Calculated properties

BaSrAu₃Al₄As (P4̄m2, No. 115), 2 + 2 superlattice / r2SCAN / energy of formation -0.7 eV/atom
Sr3Ca3SeTeS4 (P1), 1 + 1 superlattice / PET-OMat-S (machine-learned potential) / energy of formation -2.0 eV/atom